Calculated properties

| compound | space group | functional | formation enthalpy [eV per atom] |
|---|---|---|---|
| KZnLaH$_6$ | P3m1 | PBEsol | -0.30 |